DFT results

trechmannite (AgAsS2), CB electrons by HSE06 with spin–orbit coupling -> S at carrier concentration 1e+18 cm⁻³ and T = 600 K -708 μV K⁻¹, S at carrier concentration 1e+19 cm⁻³ and T = 600 K -510 μV K⁻¹, S at carrier concentration 1e+20 cm⁻³ and T = 600 K -310 μV K⁻¹, S at carrier concentration 1e+21 cm⁻³ and T = 600 K -99 μV K⁻¹